r²SCAN + transition-state theory with r²SCAN vibrations gives Al3Sc intermetallic (space group Pm-3m) (0.2 at% Sc above stoichiometry) (remark: this method missed its lab check on diffusion in compounds; a lower path may exist) a diffusion activation energy Q of Al for net transport, not tracer diffusion, at 300 °C of 1.87 eV, a log₁₀ of the Al diffusivity for net mass transport (not the tracer diffusivity) in cm²/s at 100 °C of -27.8, a log₁₀ of the Al diffusivity for net mass transport (not the tracer diffusivity) in cm²/s at 300 °C of -19.0, a log₁₀ of the Al diffusivity for net mass transport (not the tracer diffusivity) in cm²/s at 400 °C of -16.5, an Arrhenius prefactor of the net-transport (non-tracer) diffusivity of Al of 0.003 cm²/s and a ΔV* for Al diffusion (net transport, not tracer) of 0.99 atomic volumes. r²SCAN + transition-state theory with r²SCAN vibrations predicts that Al3Ti intermetallic (space group I4/mmm) (D0_22-ordered, no deviation from stoichiometry) (remark: this method missed its lab check on diffusion in compounds; a lower path may exist) has an activation energy for net-transport (non-tracer) diffusion of Al along the c axis at 300 °C of 3.73 eV, a log10 D_Al (cm²/s) at 100 °C, ∥ c, net transport, not tracer of -50.5, a log10 D_Al (cm²/s) at 300 °C, ∥ c, net transport, not tracer of -33.0, a log10 D_Al (cm²/s) at 400 °C, ∥ c, net transport, not tracer of -28.1, a D_0,c(Al), net-transport diffusivity, not tracer of 0.6 cm²/s and a c-axis diffusion activation volume of Al for net transport, not tracer diffusion of 1.06 atomic volumes. RPBE + transition-state theory with r²SCAN vibrations gives Ni2Al3 intermetallic (space group P-3m1) (at stoichiometry) (remark: the same calculation in r2SCAN missed its lab check on diffusion in compounds; leaves out a mechanism that could be faster; a lower path may exist) an Arrhenius activation energy of the basal-plane mass-transport diffusion coefficient of Al (not the tracer coefficient) at 300 °C of 3.09 eV, a log10 of the mass-transport (not tracer) diffusion coefficient of Al in cm²/s at 100 °C in the basal plane of -42.9, a log10 of the mass-transport (not tracer) diffusion coefficient of Al in cm²/s at 300 °C in the basal plane of -28.4 and a log10 of the mass-transport (not tracer) diffusion coefficient of Al in cm²/s at 400 °C in the basal plane of -24.3. r²SCAN + transition-state theory with r²SCAN vibrations predicts that Al5W (space group P6322) (stoichiometric crystal) (remark: this method missed its lab check on diffusion in compounds; a lower path may exist) has an activation energy for net-transport (non-tracer) diffusion of Al along the c axis at 300 °C of 2.33 eV, a log10 D_Al (cm²/s) at 100 °C, ∥ c, net transport, not tracer of -32.5, a log10 D_Al (cm²/s) at 300 °C, ∥ c, net transport, not tracer of -21.6, a log10 D_Al (cm²/s) at 400 °C, ∥ c, net transport, not tracer of -18.5, a D_0,c(Al), net-transport diffusivity, not tracer of 0.08 cm²/s and a c-axis diffusion activation volume of Al for net transport, not tracer diffusion of 0.88 atomic volumes. RPBE + transition-state theory with r²SCAN vibrations gives Al3Nb intermetallic (space group I4/mmm) (Al-rich by 0.2 at.%, D0_22 phase) (remark: the same calculation in r2SCAN missed its lab check on diffusion in compounds; leaves out a mechanism that could be faster; a lower path may exist) an Arrhenius activation energy of the basal-plane mass-transport diffusion coefficient of Al (not the tracer coefficient) at 300 °C of 3.19 eV, a log10 of the mass-transport (not tracer) diffusion coefficient of Al in cm²/s at 100 °C in the basal plane of -43.1, a log10 of the mass-transport (not tracer) diffusion coefficient of Al in cm²/s at 300 °C in the basal plane of -28.0 and a log10 of the mass-transport (not tracer) diffusion coefficient of Al in cm²/s at 400 °C in the basal plane of -23.9. RPBE + transition-state theory with r²SCAN vibrations predicts that Zr4Al3 intermetallic (space group P6/mmm) (at stoichiometry) (remark: the same calculation in r2SCAN missed its lab check on diffusion in compounds; leaves out a mechanism that could be faster; a lower path may exist) has an activation energy for net-transport (non-tracer) diffusion of Al along the c axis at 300 °C of 4.97 eV, a log10 D_Al (cm²/s) at 100 °C, ∥ c, net transport, not tracer of -65.2, a log10 D_Al (cm²/s) at 300 °C, ∥ c, net transport, not tracer of -41.8 and a log10 D_Al (cm²/s) at 400 °C, ∥ c, net transport, not tracer of -35.3. PBEsol + transition-state theory with r²SCAN vibrations gives Ni5Al3 intermetallic (space group Cmmm) (exact stoichiometry, axes chosen so that b > a) (remark: the same calculation in r2SCAN missed its lab check on diffusion in compounds; a lower path may exist) a diffusion activation energy Q of Al along [010] for net transport, not tracer diffusion, at 300 °C of 3.66 eV, a log10 of the mass-transport (non-tracer) diffusion coefficient of Al along the b axis in cm²/s at 100 °C of -49.1, a log10 of the mass-transport (non-tracer) diffusion coefficient of Al along the b axis in cm²/s at 300 °C of -31.9 and a log10 of the mass-transport (non-tracer) diffusion coefficient of Al along the b axis in cm²/s at 400 °C of -27.1. PBEsol + transition-state theory with r²SCAN vibrations gives Al3Ni intermetallic (space group Pnma) (0.2 at% Ni above stoichiometry) (remark: the same calculation in r2SCAN missed its lab check on diffusion in compounds; leaves out a mechanism that could be faster; a lower path may exist) an activation energy for net-transport (non-tracer) diffusion of Al along the c axis at 300 °C of 1.67 eV, a log10 D_Al (cm²/s) at 100 °C, ∥ c, net transport, not tracer of -24.5, a log10 D_Al (cm²/s) at 300 °C, ∥ c, net transport, not tracer of -16.7 and a log10 D_Al (cm²/s) at 400 °C, ∥ c, net transport, not tracer of -14.5. RPBE + transition-state theory with r²SCAN vibrations gives PtAl intermetallic (space group P2_13) (0.2 at% Al above stoichiometry) (remark: the same calculation in r2SCAN missed its lab check on diffusion in compounds; a lower path may exist) a diffusion activation energy Q of Al for net transport, not tracer diffusion, at 300 °C of 2.42 eV, a log₁₀ of the Al diffusivity for net mass transport (not the tracer diffusivity) in cm²/s at 100 °C of -37.8, a log₁₀ of the Al diffusivity for net mass transport (not the tracer diffusivity) in cm²/s at 300 °C of -26.4 and a log₁₀ of the Al diffusivity for net mass transport (not the tracer diffusivity) in cm²/s at 400 °C of -23.2. r²SCAN + transition-state theory with r²SCAN vibrations gives ZrAl (space group Cmcm) (0.2 at.% excess Zr) (remark: this method missed its lab check on diffusion in compounds; a lower path may exist) a diffusion activation energy Q of Al along [010] for net transport, not tracer diffusion, at 300 °C of 3.55 eV, a log10 of the mass-transport (non-tracer) diffusion coefficient of Al along the b axis in cm²/s at 100 °C of -51.5, a log10 of the mass-transport (non-tracer) diffusion coefficient of Al along the b axis in cm²/s at 300 °C of -34.7, a log10 of the mass-transport (non-tracer) diffusion coefficient of Al along the b axis in cm²/s at 400 °C of -30.1, a D_0,b(Al), net-transport diffusion coefficient, not tracer of 0.0003 cm²/s and an activation volume for net-transport (non-tracer) diffusion of Al along the b axis of 0.48 atomic volumes. RPBE + transition-state theory with r²SCAN vibrations gives AuAl intermetallic (space group P2_1/m) (0.2 at% Al above stoichiometry, axes chosen so that β = 92°) (remark: the same calculation in r2SCAN missed its lab check on diffusion in compounds; a lower path may exist) a Arrhenius activation energy at 300 °C of the net-transport (not tracer) diffusivity of Al (across (001)) of 1.76 eV, a log10 of the net-transport (not tracer) diffusivity of Al in cm²/s at 100 °C (across (001)) of -22.0, a log10 of the net-transport (not tracer) diffusivity of Al in cm²/s at 300 °C (across (001)) of -15.2 and a log10 of the net-transport (not tracer) diffusivity of Al in cm²/s at 400 °C (across (001)) of -12.8. PBEsol + transition-state theory with r²SCAN vibrations predicts that ScAl intermetallic (space group Pm-3m) (at stoichiometry) (remark: the same calculation in r2SCAN missed its lab check on diffusion in compounds; a lower path may exist) has a diffusion activation energy Q of Al for net transport, not tracer diffusion, at 300 °C of 3.08 eV, a log₁₀ of the Al diffusivity for net mass transport (not the tracer diffusivity) in cm²/s at 100 °C of -40.7, a log₁₀ of the Al diffusivity for net mass transport (not the tracer diffusivity) in cm²/s at 300 °C of -26.2 and a log₁₀ of the Al diffusivity for net mass transport (not the tracer diffusivity) in cm²/s at 400 °C of -22.2.